Calculations on a free-standing 0.46 nm thick (111) film of W (space group Im-3m) (5 atomic layers, 300 K, current along [1-21]) with PBEsol on rescaled r2SCAN geometries (remark: not checked against measurements; very sensitive to the Fermi level) yield a ballistic conductance per width of 1.76 G₀/nm, a ballistic conductance per cross-sectional area of 0.300 ×10¹⁵ S/m², a ratio to the bulk's ballistic conductance per area of 0.318 and a ratio to the bulk's conductivity (at the same constant relaxation time) of 0.114.
With HSE06-D3(BJ)//r2SCAN+rVV10, we obtain for MoO2Cl2 adsorbed on a full inhibitor layer of trichloro(propyl)silane (bound by Si(nPr)Cl3 + H* → SiC3H7Cl2* + HCl; 2.6 per nm²), less one molecule per cell, on a-Si3N4 slab terminated by NH2 (4.3 nm⁻²) and NH (4.3 nm⁻²) (1.16 nm² cell) (remark: not checked against measurements; one patch of a glass that a learned potential made; the slab has a lower form) a molecular adsorption energy (negative if bound) of -0.71 eV.
With r2SCAN-D4//PBE0-D3(BJ), we obtain for the gas-phase reaction SeEt2 → SeHEt + C2H4 (remark: not checked against measurements) an activation enthalpy at 298 K (one step) of 227.9 kJ/mol.
With ωB97M-V/SMD//B3LYP-D4 with 12 explicit outer waters, we obtain for the ligand exchange [Ga(H2O)6]³⁺ + I⁻ → [GaI(H2O)5]²⁺ + H2O in water (remark: this method missed its lab check; the method's mean absolute error on like measurements is 1.8 log units) a log10 of the binding constant at 25 °C of -6.4 and a standard Gibbs energy of reaction at 25 °C of 36.5 kJ/mol.
Calculations on an O atom (bonded to 1 Ga and 3 Zn; 3.35 Å from the defect) at an O vacancy (charge +2; the missing O was bonded to 3 In and 1 Zn; nearest metals In at 2.2 Å, In at 2.4 Å, Zn at 2.5 Å, In at 2.5 Å and Zn at 3.1 Å) in amorphous InGaZnO4 (a-InGaZnO4) with LAK on r2SCAN geometries (remark: such values missed their lab check; a learned potential made the glass) yield a quadrupole coupling C_Q of ¹⁷O of -2.37 MHz.
Calculations on SiI2 adsorbed on Ti5Si3(0001) exposing both Si and Ti atoms with optB88-vdW//rev-vdW-DF2 (remark: the same calculation in rev-vdW-DF2 missed its lab check on binding energies; the program warned about an electronic state; some starts fell apart, so it may be short-lived) yield a harmonic free energy of adsorption at 10 Pa (200 °C) of -2.50 eV, a harmonic free energy of adsorption at 10 Pa (300 °C) of -2.23 eV and a harmonic free energy of adsorption at 10 Pa (400 °C) of -1.96 eV.
Calculations on an unsupported Ø 0.84 nm nanowire with [100] axial orientation, made of cubic Ir (space group Fm-3m) (15 atoms per repeat) with r2SCAN (remark: this method missed its lab check on elements' work functions; the relaxation wasn't fully converged; magnetic here, unlike the bulk, perhaps spuriously) yield a work function of 4.93 eV.
Calculations on the gas-phase dissociative ionization e⁻ + SiH2(thf) → SiH(thf) + H⁺ + 2 e⁻ (thf: tetrahydrofuran) with B2GP-PLYP-D3(BJ)//ωB97X-D3(BJ) (remark: not checked against measurements) yield a thermochemical threshold energy at 0 K of 16.80 eV.
Calculations on an O atom (neighbours Zn at 1.83 Å (which has 3 O), Zn at 1.87 Å (4 O), Zn at 1.90 Å (3 O); 3.05 Å from the defect) at an O vacancy (charge +1; the missing O was bonded to 1 Ga and 3 Zn; nearest metals Zn at 1.6 Å, Zn at 1.9 Å, Zn at 2.2 Å, Ga at 3.2 Å and Zn at 3.2 Å) in amorphous Ga-Zn mixed oxide with a molar Ga-to-Zn ratio of 1:2 with LAK on r2SCAN geometries (remark: not checked against measurements; a learned potential made the glass; this form is never the stable one in HSE06) yield an isotropic ¹⁷O hyperfine coupling of -72.6 MHz, a principal ¹⁷O hyperfine value (smallest in size) of -62.4 MHz, a principal ¹⁷O hyperfine value (middle in size) of -62.7 MHz and a principal ¹⁷O hyperfine value (largest in size) of -92.8 MHz.
With CCSD(T)//ωB97X-D3(BJ), we obtain for the gas-phase ligand-exchange reaction BCl3 + AlI3 → BCl2I + AlClI2 (remark: not checked against measurements; its basis overbinds saddles with such heavy atoms, so the barrier is probably too low) a transition-state enthalpy at 298 K (relative to the separated reactants, singlet path, step 2 of 2) of -4.9 kJ/mol.
With r2SCAN+rVV10, we obtain for a Mo atom (bonded to 5 Cl, and to O of the surface) of intact adsorbed MoCl5 on Ru(0001)-(2×2) with 0.25 ML of O in hcp sites (coverage 0.99 per nm²) (remark: at best metastable, as a reacted form is lower) a shortest bond length Mo-Cl of 2.31 Å, a longest bond length Mo-Cl of 2.63 Å, a bond length Mo-O (to the surface) of 2.06 Å and a height above the adsorbate-free surface's top heavy atom of 1.6 Å.
Calculations on the [011]-oriented step edge on the (100) face of cubic Cu (space group Fm-3m) (unreconstructed, one layer high, from the vicinal (5 -1 1) surface with terraces 6.3 Å wide, for the Cu atom with 8 neighbours within 3.03 Å) with PBEsol yield an outward displacement from the bulk site (normal to the vicinal surface) of -0.05 Å, a mean change in its bond lengths from the bulk of -1.0 % and a centre of its occupied d states (relative to the Fermi level) of -2.44 eV.
Calculations on the decomposition of chemisorbed or physisorbed CH2CCH2 to surface-bound CH2CCH and H on Al/Ir-terminated IrAl(110) with r2SCAN+rVV10//rev-vdW-DF2 (remark: not checked against measurements) yield a reaction energy (each species adsorbed separately) of -0.95 eV.
Calculations on the first transition state in the aqueous cleavage of the Si-N bond of Si(OH)3-NHBH2 (a cluster model of SiBN) by F⁻ (3 further explicit waters, etchant at 1 mol/L, associative path; at this point: Si-F forms) with ωB97M-V/SMD//B3LYP-D4 yield a Si-N Wiberg bond order (bond to the leaving group) of 0.66, an intrinsic atomic orbital charge on the central Si of 1.88 e, an intrinsic atomic orbital charge on the leaving N of -0.96 e and a Si-F Wiberg bond order (forming bond) of 0.23.
With HISS, we obtain for oxygen vacancy near the a-Al2O3/a-In3GaZn2O8 interface (4.2 Å into the amorphous In3GaZn2O8 from interface 2, at a site bonded to 3 In) (remark: one site in one model; one charge is only metastable; the glass itself may hold the carrier; the defect moves or rebonds away from this site; not converged with the cell's size; a lower structure may be missing; the same calculation in HSE06 missed its lab check) a transition level above valence band of amorphous In3GaZn2O8 (+2/0) of 3.45 eV.
With ωB97M-V//ωB97X-D3(BJ), we obtain for gaseous MoCl3(NCMe) (name: (acetonitrile)trichloromolybdenum) an electronic energy of the doublet relative to the quartet of 0.25 eV.
Calculations on a B-for-Si substitution in 4H-CSi (space group P6_3mc) (in its lowest form at each charge) with HSE06 (remark: not checked against measurements) yield a transition level above the valence band top at a hydrostatic volume change of -1.5% (0/-1) of 0.284 eV, a transition level above the valence band top at a hydrostatic volume change of +1.5% (0/-1) of 0.371 eV, a transition level above the valence band top at +2% biaxial strain in the (001) plane (0/-1) of 0.400 eV, a transition level above the valence band top at -1% strain under uniaxial stress along [100] in the most favourable orientation (0/-1) of 0.250 eV and a transition level above the valence band top at +1% strain under uniaxial stress along [100] in the most favourable orientation (0/-1) of 0.333 eV.
Calculations on the Al adatom on Al-terminated fluorite PtAl2(111) (ideal cut, lowest-energy termination) with r2SCAN (remark: this method missed its lab check on pure metals' adatoms) yield a migration barrier of 0.95 eV and an activation energy of diffusion, formation plus migration (stoichiometric crystal at 300 °C) of 1.27 eV.
With r2SCAN, we obtain for an unsupported Ø 0.78 nm nanowire with [110] axial orientation, made of cubic Ag (space group Fm-3m) (8 atoms per repeat, 300 K, current along the wire) (remark: not checked against measurements) a ballistic conductance of 5.99 G₀, a ballistic conductance per cross-sectional area of 0.973 ×10¹⁵ S/m², a ratio to the bulk's ballistic conductance per area of 1.07 and a ratio to the bulk's conductivity (at the same constant relaxation time) of 1.03.
With PBEsol, we obtain for Mo randomly substituted for Ta in cubic CTa (space group Fm-3m) (2.9 per 100 lattice sites, or 6% of the Ta sites) a density of states at the Fermi level of 0.32 states/(eV atom).
With r2SCAN-D4//ωB97X-D3(BJ), we obtain for neutral loss of NH2 on electron ionization of gaseous As(NH2)2 (products: As(NH2)⁺ + NH2 + 2 e⁻) (remark: not checked against measurements) a thermochemical threshold energy at 0 K of 10.30 eV.
Calculations on a N-for-O substitution in cubic O3Y2 (space group Ia-3) (charge +2, spin 1/2, about C1 symmetry, nucleus: Y with 6 O at 2.16 to 2.56 Å, 3.43 Å from the atom with the most spin, mean of 2 alike) with HSE06 (remark: the isotropic part lacks core polarization) yield an isotropic ⁸⁹Y hyperfine coupling a of -4.47 MHz and an axial ⁸⁹Y hyperfine coupling b (A∥ = a + 2b) of -0.76 MHz.
With r2SCAN molecular dynamics, we obtain for one impact of a neutral 6.8 eV Xe atom on clean Pt(111) (incident at 45° from the normal, on a line that passes 0.88 Å from Pt at the top and 1.29 Å from Pt at the top, slab at 0 K, depths below the host's highest atom, negative above it) (remark: one trajectory, not a mean) a gain in potential energy (at 1.3 fs) of -0.07 eV, a gain in potential energy (at 24 fs) of -0.11 eV, a gain in potential energy (at 44.4 fs) of -0.11 eV, a gain in potential energy (at 64.8 fs) of 0.06 eV, a gain in potential energy (at 85.8 fs) of 0.62 eV and a gain in potential energy (at 108.5 fs) of 2.34 eV.
Calculations on the gas-phase electron–RuOBr4 collision process yielding the RuBr4⁺ fragment ion, a neutral O atom and 2 free electrons with PBE0-D3(BJ)//ωB97X-D3(BJ) (remark: not checked against measurements) yield a thermochemical threshold energy at 0 K of 12.05 eV.
Calculations on tetragonal (P42/nmc) ZrO2 co-doped with La on 12.5% and Ge on 6.25% of the cation sites, with compensating vacancies on 3.12% of the O sites (stress-free, one quasi-random Zr26La4Ge2O62 cell) with LDA (remark: the same calculation in r2SCAN+rVV10 missed its lab check; the tetragonal cell is distorted, and is tetragonal only on average) yield a mean static permittivity (at fixed strain) of 32.4, a lowest principal static permittivity (at fixed strain) of 27.9, a middle principal static permittivity (at fixed strain) of 29.5 and a highest principal static permittivity (at fixed strain) of 39.9.
With r2SCAN, we obtain for Pd16S7 (space group I-43m) (r2SCAN structure) a product ρλ of resistivity and mean free path (constant mean free path) of 27.1 ×10⁻¹⁶ Ω m².
Calculations on the IDB* inversion domain boundary on (10-10) in hexagonal InN (space group P6_3mc) (under 2% tensile biaxial strain in the plane) with LDA on r2SCAN geometries (remark: not checked against measurements) yield a fault energy of 173 mJ/m².
With r2SCAN-D4//ωB97X-D3(BJ), we obtain for the gas-phase dissociative ionization e⁻ + MnS2 → MnS⁺ + S + 2 e⁻ (remark: not checked against measurements) a thermochemical threshold energy at 0 K of 11.36 eV.
With rev-vdW-DF2//r2SCAN+rVV10, we obtain for HNMe2 adsorbed on Si(110), with one H on each top Si atom (coverage 0.80 per nm², intact) (remark: not checked against measurements) an adsorption energy (negative if bound) of -0.33 eV.
Calculations on gas-phase GeH3F fragmenting into GeH2F and atomic hydrogen with B2GP-PLYP-D3(BJ)//ωB97X-D3(BJ) (remark: not checked against measurements) yield a bond dissociation energy at 0 K of 3.52 eV.
With RPBE//PBE0-D3(BJ), we obtain for the gas-phase reaction AlH2Br → AlH + HBr (remark: the same calculation in ωB97M-V missed its lab check) a reaction enthalpy at 298 K of 253.6 kJ/mol.
With PBEsol on HSE06 geometries, we obtain for an Ag-for-Si substitution in α-quartz O2Si (charge -2, spin 1/2, about C2 symmetry, nucleus: Ag with 4 O at 1.98 to 2.19 Å, part of the defect and with the most spin) a net spin on the atom (in its Voronoi cell) of 0.497 electrons.